When a vacuum-separated ZrO2 (110) slab containing 12 cation planes and constructed from the tetragonal structure (space group P42/nmc) (hkl relative to a 3.6 Å × 3.6 Å × 5.2 Å cell, unpassivated) is calculated with r2SCAN+rVV10 (remark: not checked against measurements; it may have no barrier to the lower form; only metastable), the surface stress f along the 5.08 Å cell axis (f > 0 for tension) is 3.68 N/m, the surface stress σs perpendicular to the 5.08 Å cell vector (negative if compressive) is 9.90 N/m and the abs. shear surface stress (along the 5.08 Å cell axis) is 0.09 N/m.